Computed values

Mo(110) (clean surface), Cl atom (bonded to 3 Mo of the surface; one of 2 alike) of the adsorbed product of the step MoCl4* → MoCl3* + Cl* (earlier: MoCl5 dissociates at its bond to Cl), at a coverage of 0.89/nm² / r²SCAN+rVV10 (remark: the product may have lower forms) / minimum Cl–Mo bond distance to the substrate 2.43 Å / length of the longest bond from chlorine to surface molybdenum 2.63 Å / vertical position with respect to the top non-H surface atom prior to adsorption 2.0 Å